First-principles data

## copper in Fm-3m, #225, pair of substitutional chlorine (replacing copper) and interstitial nitrogen atoms, 108-site cell, 2.69 Å separation, no common host neighbours, N with 5 Cu neighbours
r²SCAN results
remark: not checked against measurements
binding energy (positive if they attract): 0.069 eV

## one In atom on suspended single-layer 1T-ZrS2 with a closest-spaced pair of V_S, one per face
r2SCAN+rVV10 results
remark: this method missed its lab check; the empty opening is metastable
binding energy (at its deepest site, against the free atom, positive if bound): 2.31 eV
energy relative to the free atom (at the transition state for passing through): -0.91 eV
energy relative to bulk In (at its deepest site): 0.34 eV
energy relative to bulk In (at the transition state for passing through): 1.73 eV
energy relative to an adatom on the pristine sheet (at its deepest site): 0.17 eV
energy relative to an adatom on the pristine sheet (at the transition state for passing through): 1.57 eV